Simulation summary

compound; space group; case; theory; remark; result
Mg₂Ca₂Sr₂SbAsP₂; Cm, no. 8; -; DFT-HSE06; -; heat of formation -1.1 eV atom⁻¹
PdRb₂OSe; Imm2, no. 44; +1.8% shear deformation between [010] and [001]; rev-vdW-DF2; -; "strain energy Es 0.207 meV atom⁻¹; tangential stress 0.168 GPa"
SnHf₂N; R-3m, no. 166; using the Ti₂SnN cell parameters; DFT-r2SCAN; -; "mean nearest-neighbor separation 2.345 Å; average nearest-neighbor distance at the 3-coordinate Hf site 2.171 Å"
BeHgMnSe3; Imm2; -; DFT-PBEsol; not the ground state; heat of formation -0.3 eV atom⁻¹
Rb₂TeCl₄I₂; I4/mmm, no. 139; 4.5 GPa; r2SCAN+D3(BJ)-ATM; without LO-TO splitting; top zone-centre optical mode 302 cm⁻¹
CrBiO4; C2/c; -; DFT (LDA); -; "average DOS within approximately ±0.4 eV of the Fermi level 0.361 states/eV per atom; degree of spin polarisation around EF 77.43 %; maximum site-projected spin moment 0.964 μB"
Al₂CuRu; P6₃mc, no. 186; -; DFT-PBEsol; -; bulk modulus 148 GPa
Ga₇P₆Sb; R3m, no. 160; -; DFT-PBEsol; -; calculated bandgap 0.0 eV
CaGaPO; P3m1; -; evGW@r2SCAN; -; calculated bandgap 3.4 eV
AgRh₂Zr; P4/mmm, no. 123; -; RPA@r2SCAN; -; heat of formation -0.5 eV atom⁻¹
Sc4Zn3Si; R-3m; -; PET-MAD-S 1.6 (machine-learned potential); without LO-TO splitting; top zone-centre optical mode 302 cm⁻¹
In₂Ag₂GeO₆; C2/m, no. 12; -; vdW-DF3-opt1; -; electron effective mass 0.40 m_0
GaInBP₃; Cm, no. 8; -; DFT (LDA); doubtful: it includes the strain energy of another functional's geometry; heat of formation -0.2 eV atom⁻¹
KGeP; R3m; -; DFT-PBEsol; without LO-TO splitting; top zone-centre optical mode 353 cm⁻¹
SbAlO₂S; P4mm, no. 99; -; DFT-PBEsol; without LO-TO splitting; top zone-centre optical mode 603 cm⁻¹
Ga₃InP₃Sb; Pm, no. 6; -; DFT-r2SCAN; -; lowest Γ-point phonon frequency excluding acoustic modes (imaginary reported as negative) 49.17 cm⁻¹